DFT (PBE) run on Y₆ScGaN₈ (C2/m), -1% uniaxial strain along [001] finished: volume = 13.7 Å3/atom